DFT results

Formula	Space group	Case	Method	Remark	Result
monoclinic hafnium(IV) oxide	P21/c, monoclinic	(Al_Hf + W_Hf) complex, charge -1, spin 1, about C1 symmetry, nucleus: Hf with 7 O at 2.03 to 2.26 Å, 3.57 Å from the atom with the most spin	DFT-HSE06	-	Voronoi atomic spin population ρ 0.003 electrons; d-orbital spin population in the atom's PAW sphere 0.002 electrons
4H-SiC	P63mc	interstitial Rh, 4H polytype, charge 0, spin 1/2, about C1 symmetry, nucleus: Si with 3 C at 1.84 to 1.99 Å and 1 Rh at 2.14 Å, 2.66 Å from the atom with the most spin	r2SCAN on HSE06 geometries	-	Voronoi atomic spin population ρ 0.025 electrons
hafnon (hafnium(IV) silicate)	-	(La_Hf + P_Si) complex, charge -1, spin 1/2, about C1 symmetry, nucleus: La with 8 O at 2.31 to 2.49 Å, part of the defect, 3.84 Å from the atom with the most spin	DD-PBE0 on HSE06 geometries	this charge is never the stable one	Voronoi atomic spin population ρ 0.001 electrons
zincblende Si0.5Ge0.5	F-43m, cubic	point defect Tc_Si, an ordered alloy, charge 0, spin 1/2, about D2d symmetry, nucleus: Si with 4 Ge at 2.40 to 2.41 Å, 3.93 Å from the atom with the most spin, mean of 8 alike	PBEsol on HSE06 geometries	another electronic state than HSE06's; not a gapped ground state in this method	Voronoi atomic spin population ρ 0.003 electrons
gallium monoarsenide	-	(Ga_As + S_As) complex, charge +1, spin 1, about Cs symmetry, nucleus: Ga with 3 As at 2.43 to 2.47 Å and 1 Ga at 2.52 Å, 2.52 Å from the atom with the most spin, mean of 2 alike	r2SCAN on HSE06 geometries	the ground state is unsure	Voronoi atomic spin population ρ 0.173 electrons
elemental silicon	-	(Ga_Si + Cr_i) complex, charge +1, spin 2, about Cs symmetry, nucleus: Ga with 4 Si at 2.33 to 2.54 Å and 1 Cr at 2.46 Å, part of the defect, 2.46 Å from the atom with the most spin	PBEsol on HSE06 geometries	-	Voronoi atomic spin population ρ 0.020 electrons
α-Al2O3	R-3c	La on Al's site next to a vacancy of O, charge -1, spin 1/2, about C1 symmetry, nucleus: La with 9 O at 2.21 to 3.03 Å, part of the defect and with the most spin	PBEsol on HSE06 geometries	-	Voronoi atomic spin population ρ 0.341 electrons
α-quartz silicon(IV) oxide	-	(Sn_Si + Cu_i) complex, charge +2, spin 1/2, about C1 symmetry, nucleus: Si with 4 O at 1.57 to 1.68 Å, 2.75 Å from the atom with the most spin	PBEsol on HSE06 geometries	-	Voronoi atomic spin population ρ -0.001 electrons
monoclinic zirconium(IV) oxide	P21/c, monoclinic	point defect Mn_Zr, charge -1, spin 2, about C1 symmetry, nucleus: Zr with 7 O at 2.05 to 2.28 Å, 3.13 Å from the atom with the most spin	DFT-HSE06	-	Voronoi atomic spin population ρ 0.004 electrons; PAW-sphere s spin population of the atom 0.002 electrons; d-orbital spin population in the atom's PAW sphere 0.002 electrons
ordered Hf0.5Zr0.5O2	Pc, monoclinic	point defect W_Hf, polar orthorhombic phase, Hf and Zr in alternate (001) planes, charge -1, spin 3/2, about C1 symmetry, nucleus: Zr with 7 O at 2.05 to 2.24 Å, 3.41 Å from the atom with the most spin	r2SCAN on HSE06 geometries	-	Voronoi atomic spin population ρ 0.011 electrons
C	Fd-3m	Be on C's site next to a vacancy of C, charge -3, spin 1/2, about Cs symmetry, nucleus: C with 3 C at 1.51 to 1.53 Å and 1 Be at 1.78 Å, 2.96 Å from the atom with the most spin, mean of 2 alike	r2SCAN on HSE06 geometries	-	Voronoi atomic spin population ρ 0.066 electrons
rutile SnO2	P42/mnm	Ag on Sn's site, charge -1, spin 1, about D2h symmetry, nucleus: Ag with 6 O at 2.12 to 2.14 Å, part of the defect and with the most spin	r2SCAN on HSE06 geometries	-	Voronoi atomic spin population ρ 0.843 electrons
rutile (titanium(IV) oxide)	-	point defect Tc_Ti, charge -2, spin 3/2, about Cs symmetry, nucleus: Ti with 6 O at 1.87 to 2.02 Å, 3.56 Å from the atom with the most spin	PBEsol on HSE06 geometries	this charge is never the stable one	Voronoi atomic spin population ρ 0.165 electrons
gallium mononitride	-	(Sc_Ga + F_i) complex, charge 0, spin 1/2, about Cs symmetry, nucleus: Sc with 1 F at 1.94 Å and 4 N at 2.04 to 2.46 Å, part of the defect, 3.12 Å from the atom with the most spin	DFT-HSE06	this charge is never the stable one	Voronoi atomic spin population ρ -0.002 electrons; PAW-sphere s spin population of the atom -0.001 electrons; d-orbital spin population in the atom's PAW sphere -0.003 electrons